| formula | space group | case | functional | density of states within about 0.4 eV of the Fermi level [states/eV per atom] |
|---|---|---|---|---|
| MAX-phase Ta$_2$GaC | - | gallium-site lithium (LiGa), substituted fraction x = 1/8 | r2SCAN meta-GGA | 0.331 |
| BaGaP2O8 | #147 | point defect Ge_P, 1/6 substitution | r2SCAN meta-GGA | 0.735 |